DFT results

We ran DFT (r2SCAN) on Sr3Al2As4 (C2/c) and found that its Fröhlich coupling constant α_h is 0.89 and its Frohlich parameter (electron) is 1.2.

When chalcopyrite AgGaSe2 is calculated with DFT (r2SCAN), the Fröhlich coupling constant α_h is 0.54 and the Frohlich parameter (electron) is 0.26.

We ran DFT (r2SCAN) on YCuOSe (P4/nmm) and found that its Fröhlich coupling constant α_h is 1.9 and its Frohlich parameter (electron) is 0.97.

We ran DFT (r2SCAN) on Cd4Te3S (Pmm2) and found that its Fröhlich coupling constant α_h is 0.76 and its Frohlich parameter (electron) is 0.34.

We ran DFT (r2SCAN) on Sc6WO12 (R-3) and found that its Fröhlich coupling constant α_h is 3.2 and its Frohlich parameter (electron) is 6.3.

When Mg3MoN4 (Pmn21) is calculated with DFT (r2SCAN), the Fröhlich coupling constant α_h is 1.9 and the Frohlich parameter (electron) is 2.4.

When Ga7AlSb8 (F-43m) is calculated with DFT (r2SCAN), the Fröhlich coupling constant α_h is 0.057 and the Frohlich parameter (electron) is 0.020.

We ran DFT (r2SCAN) on MgZnO2 (Pna21) and found that its Fröhlich coupling constant α_h is 3.4 and its Frohlich parameter (electron) is 1.1.

When luzonite-type In0.25Ga0.75P is calculated with DFT (r2SCAN), the Fröhlich coupling constant α_h is 0.25 and the Frohlich parameter (electron) is 0.14.

When Zr3O3N2 (Cmcm) is calculated with DFT (r2SCAN), the Fröhlich coupling constant α_h is 1.9 and the Frohlich parameter (electron) is 1.9.

When alpha-Ga4GeO8 (C2/m) is calculated with DFT (r2SCAN), the Fröhlich coupling constant α_h is 5.6 and the Frohlich parameter (electron) is 1.3.

We ran DFT (r2SCAN) on ZnGeO3 ilmenite and found that its Fröhlich coupling constant α_h is 4.1 and its Frohlich parameter (electron) is 1.2.

We ran DFT (r2SCAN) on Li2HfF6 (P-31m) and found that its Fröhlich coupling constant α_h is 11 and its Frohlich parameter (electron) is 11.

We ran DFT (r2SCAN) on dolomite CaMg(CO3)2 and found that its Fröhlich coupling constant α_h is 12 and its Frohlich parameter (electron) is 5.3.

We ran DFT (r2SCAN) on MgZnTeSe (R3m) and found that its Fröhlich coupling constant α_h is 0.84 and its Frohlich parameter (electron) is 0.42.

We ran DFT (r2SCAN) on CuMg2GaSe4 (I-42m) and found that its Fröhlich coupling constant α_h is 0.99 and its Frohlich parameter (electron) is 0.37.

When MgGeAs2 (I-42d) is calculated with DFT (r2SCAN), the Fröhlich coupling constant α_h is 0.18 and the Frohlich parameter (electron) is 0.11.

We ran DFT (r2SCAN) on Ruddlesden-Popper Ba2SnO4 and found that its Fröhlich coupling constant α_h is 4.5 and its Frohlich parameter (electron) is 2.0.

We ran DFT (r2SCAN) on alpha-BaCu2Se2 and found that its Fröhlich coupling constant α_h is 1.1 and its Frohlich parameter (electron) is 0.66.

We ran DFT (r2SCAN) on MgCdSi2As4 (I-4) and found that its Fröhlich coupling constant α_h is 0.22 and its Frohlich parameter (electron) is 0.19.

When wurtzite ZnO (P63mc) is calculated with DFT (r2SCAN), the Fröhlich coupling constant α_h is 2.0 and the Frohlich parameter (electron) is 0.73.

We ran DFT (r2SCAN) on gamma-Mg2GeO4 and found that its Fröhlich coupling constant α_h is 3.8 and its Frohlich parameter (electron) is 1.4.

We ran DFT (r2SCAN) on ordered Ga0.25Al0.75Sb (P-43m) and found that its Fröhlich coupling constant α_h is 0.11 and its Frohlich parameter (electron) is 0.063.

We ran DFT (r2SCAN) on Cu2CdGeSe3S (Cm) and found that its Fröhlich coupling constant α_h is 0.38 and its Frohlich parameter (electron) is 0.12.